We ran DFT (PBEsol) on Mg-doped rock-salt CaO (1 Mg replacing Ca in 16 formula units) (stress-free, space group Im-3m, pseudocubic axes a ≤ b ≤ c, single domain at 0 K and fixed strain) (remark: the same calculation in r2SCAN+rVV10 missed its lab check) and found that its mean static permittivity is 17.4, its static permittivity along a is 17.4, its static permittivity along b is 17.4 and its static permittivity along c is 17.4.

We ran DFT (PBEsol) on anatase TiO₂ co-doped with 1 W on Ti and 2 N on O sites per 16 formula units (lowest arrangement found, stress-free, space group Pm, the ideal anatase cell's axes a ≤ b, single domain at 0 K and fixed strain) (remark: the same calculation in r2SCAN+rVV10 missed its lab check) and found that its mean static permittivity is 52.5, its static permittivity along a is 59.4, its static permittivity along b is 68.6 and its static permittivity along c is 29.5.

We ran HSE06 hybrid DFT on Pca2_1 ZrO₂:Mg with 3.12% Mg on the cation sublattice and 1.56% compensating plus 1.56% uncompensated V_O on the O sublattice (stress-free, one quasi-random Zr31MgO62 cell) (remark: not checked against measurements) and found that its mean static permittivity (at fixed strain) is 25.0, its mean optical permittivity is 4.77, its static permittivity along the long axis a (at fixed strain) is 20.7, its static permittivity along b (at fixed strain) is 26.2 and its static permittivity along the polar axis c (at fixed strain) is 28.1.

We ran DFT-LDA on perovskite SrZrO3 with 1 In for Zr and 1 F for O in 8 formula units (lowest arrangement found, stress-free, space group P1, pseudocubic axes a ≤ b ≤ c, single domain at 0 K and fixed strain) (remark: the same calculation in r2SCAN+rVV10 missed its lab check) and found that its mean static permittivity is 28.2, its static permittivity along a is 26.5, its static permittivity along b is 26.4 and its static permittivity along c is 31.7.

We ran DFT (PBEsol) on vacancy-compensated Lu-doped HfO₂ (monoclinic, P21/c) with 6.25% Lu on cation sites and 1.56% vacancies on O sites (clamped to the polar phase's (111) plane at +2% biaxial strain, in its own lowest orientation, one quasi-random Hf30Lu2O63 cell) (remark: not checked against measurements) and found that its mean static permittivity (at fixed strain) is 18.9, its static permittivity normal to the film (at fixed strain, with its long axis at about 55° to the film's normal, its twofold axis at about 55° to the film's normal and the normal within its obtuse angle) is 19.4, its mean optical permittivity is 5.04, its lowest principal static permittivity (at fixed strain) is 15.8, its middle principal static permittivity (at fixed strain) is 19.9 and its highest principal static permittivity (at fixed strain) is 21.0.

We ran r2SCAN meta-GGA on tetragonal-phase HfO₂ (P42/nmc) with substitutional carbon on 3.12% of the anion sublattice and 3.12% of oxygen sites left empty as compensating vacancies (stress-free, Hf32C2O60 cell) (remark: the same calculation in r2SCAN+rVV10 missed its lab check; the tetragonal cell is distorted, and is tetragonal only on average) and found that its mean static permittivity (at fixed strain) is 38.6, its lowest principal static permittivity (at fixed strain) is 21.8, its middle principal static permittivity (at fixed strain) is 42.2 and its highest principal static permittivity (at fixed strain) is 51.8.

When vacancy-compensated Y-doped Pca2₁ HfO₂ (Y on 12.5% of cation sites, vacancies on 3.12% of O sites) with the dopants filling adjacent cation planes normal to b in turn (stress-free, Hf28Y4O62 cell) is calculated with r2SCAN meta-GGA, the mean static permittivity (at fixed strain) is 22.3, the static permittivity along the long axis a (at fixed strain) is 19.7, the static permittivity along b (at fixed strain) is 22.8 and the static permittivity along the polar axis c (at fixed strain) is 24.5.

We ran r2SCAN meta-GGA on neodymium-doped tetragonal ZrO₂ (space group P42/nmc) with Nd on 6.25% of its cation sites and compensating vacancies on 1.56% of its O sites (clamped to the polar phase's (001) plane at 0% biaxial strain, in its own lowest orientation, one quasi-random Zr30Nd2O63 cell) (remark: the same calculation in r2SCAN+rVV10 missed its lab check) and found that its mean static permittivity (at fixed strain) is 46.5, its static permittivity normal to the film (at fixed strain, with its fourfold axis in the film's plane) is 56.3, its lowest principal static permittivity (at fixed strain) is 20.6, its middle principal static permittivity (at fixed strain) is 52.3 and its highest principal static permittivity (at fixed strain) is 66.7.

We ran r2SCAN+rVV10 with PBEsol's Born charges and ε∞ on perovskite CaTiO₃ with 1 Zn and 2 Nb both substituting for Ti per 8 formula units (lowest arrangement found, stress-free, space group P1, pseudocubic axes a ≤ b ≤ c, single domain at 0 K and fixed strain) (remark: this method missed its lab check; the cell is polar, so this may be a frozen ferroelectric's response; r2SCAN+rVV10 overestimates undoped CaTiO3's permittivity) and found that its mean static permittivity is 171, its static permittivity along a is 165, its static permittivity along b is 233 and its static permittivity along c is 115.

We ran r2SCAN+rVV10 with PBEsol's Born charges and ε∞ on rutile TiO₂ with 1 Ti replaced by La and 1 by V in a supercell of 16 formula units (lowest arrangement found, stress-free, space group P1, the ideal rutile cell's axes a ≤ b, single domain at 0 K and fixed strain) (remark: this method missed its lab check; the rutile cell is partly reconstructed; the rutile cell can't hold a distortion that may lower it; the cell is polar, so this may be a frozen ferroelectric's response; undoped rutile TiO2 comes out much too soft) and found that its mean static permittivity is 138, its static permittivity along a is 111, its static permittivity along b is 108 and its static permittivity along c is 194.

When Ge-Ce co-doped m-Hf₀.₅Zr₀.₅O₂ (P21/c), 6.25 cat% Ge and 6.25 cat% Ce (stress-free, one quasi-random Hf14Zr14Ge2Ce2O64 cell) is calculated with HSE06 hybrid DFT, the mean static permittivity (at fixed strain) is 19.2, the lowest principal static permittivity (at fixed strain) is 16.5, the middle principal static permittivity (at fixed strain) is 19.3 and the highest principal static permittivity (at fixed strain) is 21.8.

When cation–anion codoped Pca2₁ ZrO₂ (La on 6.25% of cation sites, Cl on 3.12% of anion sites) (stress-free, one quasi-random Zr30La2O62Cl2 cell) is calculated with r2SCAN+rVV10, the mean static permittivity (at fixed strain) is 26.4, the static permittivity along the long axis a (at fixed strain) is 22.8, the static permittivity along b (at fixed strain) is 28.1 and the static permittivity along the polar axis c (at fixed strain) is 28.3.